Simulation summary

Within r2SCAN molecular dynamics, the recoil ejection of GeCl from the surface of (100) germanium substrate, originally bare with buckled dimers in a p(2×2) pattern, that has taken up 3.1 × 10¹⁴ HCl/cm² (whole GeCl group kicked along the outward surface normal, 3 Ge–Ge bonds to the surface, group's Ge atom 2.03 Å below the topmost atom, 1.28 nm² cell, 0 K) (remark: not checked against measurements) is found to have an outward translational energy of desorbed GeCl (estimated, 6.964 eV recoil) of 0.38 eV and an outward translational energy of desorbed GeCl (estimated, 7.439 eV recoil) of 0.88 eV.